DFT results

Within r²SCAN+rVV10, hexagonal CaB2C6 (space group P6/mmm) (temperature: 300) (remark: without scattering by electrons; metallic, and in good metals electrons carry most of the heat; the lattice part leaves out scattering by electrons, so may be too high) is found to have a lattice contribution to the thermal conductivity at 300 K, maximized over direction (Boltzmann equation, r2SCAN functional) of 105.58 W/m·K, an average LTC at 300 K excluding isotope scattering, from r2SCAN Boltzmann transport calculations of 84.70 W/m·K, a κ_lat along the a axis at 300 K from the phonon Boltzmann equation in r2SCAN of 105.58 W/m·K, a b-axis κl at T = 300 K obtained by solving the BTE with the r²SCAN functional of 105.58 W/m·K and a c-axis phonon thermal conductivity κph at T = 300 K (Boltzmann transport equation, r²SCAN meta-GGA) of 18.50 W/m·K.